Calculated properties

Crystal; System; Method; Remark; Minimum energy thermochemically required for the reaction at 0 K [eV]
gas-phase dissociative ionization e⁻ + SiH3Ph → SiH2Ph + H⁺ + 2 e⁻; -; B2GP-PLYP-D3(BJ)//ωB97X-D3(BJ); not checked against measurements; 17.35
gas-phase DEA reaction LaCl3(AsH3) + e⁻ → LaCl2(AsH3)⁻ + Cl; -; r2SCAN-D4//ωB97X-D3(BJ); "not checked against measurements; a ground state's spin is unsure"; 4.19
the gas-phase dissociative ionization e⁻ + RuO(OH) → RuO + OH⁺ + 2 e⁻; -; PBE0-D3(BJ)//ωB97X-D3(BJ); "not checked against measurements; a ground state's spin is unsure"; 16.50
gas-phase ion-pair formation e⁻ + PMe2(OSiMe3) → PMe(OSiMe3)⁺ + CH3⁻ + e⁻; -; PBE0-D3(BJ)//ωB97X-D3(BJ); not checked against measurements; 9.93
gas-phase DEA reaction Ge(GeH3)Cl3 + e⁻ → Ge(GeH3)Cl2⁻ + Cl; -; B2GP-PLYP-D3(BJ)//ωB97X-D3(BJ); not checked against measurements; 0.80
gas-phase dissociative electron attachment e⁻ + GeMe3(iPr) → GeMe2(iPr)⁻ + CH3; -; ωB97M-V//ωB97X-D3(BJ); not checked against measurements; 2.12
gas-phase dissociative ionization e⁻ + GaMe2(OiPr) → GaMe2 + OiPr⁺ (rearranged) + 2 e⁻; -; ωB97M-V//ωB97X-D3(BJ); not checked against measurements; 9.67
gas-phase dissociative ionization e⁻ + Rh(hfac)(C2H4) → Rh(C2H4)⁺ + hfac + 2 e⁻; hfac: hexafluoroacetylacetonato; PBE0-D3(BJ)//ωB97X-D3(BJ); not checked against measurements; 10.80
gas-phase dissociative ionization e⁻ + 1-C6H12 → CH2CHCH2CH2 + C2H5⁺ + 2 e⁻; parent molecule: 1-hexene; ωB97M-V//ωB97X-D3(BJ); -; 11.72
electron-induced dipolar dissociation (DD) of an isolated OsI molecule into Os⁺ and I⁻; -; ωB97M-V//ωB97X-D3(BJ); "not checked against measurements; includes a large, rough spin-orbit shift"; 7.94
gas-phase DEA reaction WO2(NH2) + e⁻ → WO(NH2) + O⁻; -; PBE0-D3(BJ)//ωB97X-D3(BJ); not checked against measurements; 5.95
gas-phase dissociative ionization e⁻ + Sc(SiMe3)Cl2 → ScCl2 + SiMe3⁺ + 2 e⁻; -; ωB97M-V//ωB97X-D3(BJ); not checked against measurements; 8.32
gas-phase dissociative electron attachment e⁻ + GaMe2(SH) → GaMe(SH) + CH3⁻; -; r2SCAN-D4//ωB97X-D3(BJ); not checked against measurements; 3.06
gas-phase ion-pair formation e⁻ + AsMe2 → AsMe⁺ + CH3⁻ + e⁻; -; ωB97M-V//ωB97X-D3(BJ); not checked against measurements; 10.97
gas-phase dissociative ionization e⁻ + SeH(OiPr) → SeH⁺ + OiPr + 2 e⁻; -; PBE0-D3(BJ)//ωB97X-D3(BJ); not checked against measurements; 11.88
gas-phase DEA reaction BH(OH2) + e⁻ → B(OH2) + H⁻; -; r2SCAN-D4//ωB97X-D3(BJ); "not checked against measurements; a structure keeps a stray imaginary mode; the neutral has a lower form"; 2.77
gas-phase dipolar dissociation e⁻ + Mo(CO)5(N2) → Mo(CO)4(N2)⁻ + CO⁺ + e⁻; -; ωB97M-V//ωB97X-D3(BJ); not checked against measurements; 14.18
the gas-phase dissociative electron attachment e⁻ + GaMe2Cl → GaMe2 + Cl⁻; -; ωB97M-V//ωB97X-D3(BJ); not checked against measurements; 1.13
the gas-phase dissociative electron attachment e⁻ + P(OMe)3 → P(OMe)2 + OCH3⁻; -; PBE0-D3(BJ)//ωB97X-D3(BJ); not checked against measurements; 2.33
gas-phase DEA pathway from SiH2(SH) to the fragment anion SH⁻ and its neutral counterpart SiH2; -; PBE0-D3(BJ)//ωB97X-D3(BJ); not checked against measurements; 0.87
gas-phase ion-pair process e⁻ + TaF(OH) → TaF⁺ + OH⁻ + e⁻; -; ωB97M-V//ωB97X-D3(BJ); "not checked against measurements; a ground state's spin is unsure"; 11.34
gas-phase DEA reaction AsO2I + e⁻ → AsOI⁻ + O; -; ωB97M-V//ωB97X-D3(BJ); not checked against measurements; 0.86
gas-phase ion-pair formation e⁻ + P2 → P⁺ + P⁻ + e⁻; parent molecule: diphosphorus; B2GP-PLYP-D3(BJ)//ωB97X-D3(BJ); not checked against measurements; 14.56
gas-phase DEA reaction SnOF + e⁻ → SnF⁻ + O; -; CCSD(T)//ωB97X-D3(BJ); not checked against measurements; 2.29
GeHF2⁺ + Cl + 2e⁻ channel in electron ionization of gaseous GeHF2Cl; -; r2SCAN-D4//ωB97X-D3(BJ); not checked against measurements; 13.15
gas-phase dissociative electron attachment e⁻ + SiCpMe2 → SiCpMe⁻ (rearranged) + CH3; -; CCSD(T)//ωB97X-D3(BJ); not checked against measurements; 1.78
HfH2⁺ + Cl + 2e⁻ channel in electron ionization of gaseous HfH2Cl; -; PBE0-D3(BJ)//ωB97X-D3(BJ); not checked against measurements; 12.46
the gas-phase dissociative electron attachment e⁻ + MoCpCl(CO) → MoCpCl⁻ + CO; -; PBE0-D3(BJ)//ωB97X-D3(BJ); not checked against measurements; 0.82
gas-phase dissociative ionization e⁻ + Zr(OiPr)4 → Zr(OiPr)3 + OiPr⁺ (rearranged) + 2 e⁻; -; B2GP-PLYP-D3(BJ)//ωB97X-D3(BJ); not checked against measurements; 10.65
Pt(CO)⁺ + Cl + 2e⁻ channel in electron ionization of gaseous PtCl(CO); -; r2SCAN-D4//ωB97X-D3(BJ); not checked against measurements; 12.63
gas-phase dissociative ionization e⁻ + nPrCOOH → nPr⁺ (rearranged) + HOCO + 2 e⁻; parent molecule: butyric acid; PBE0-D3(BJ)//ωB97X-D3(BJ); -; 11.11
gas-phase dissociative electron attachment e⁻ + PhCOOH → Ph⁻ + HOCO; parent molecule: benzoic acid; CCSD(T)//ωB97X-D3(BJ); not checked against measurements; 3.53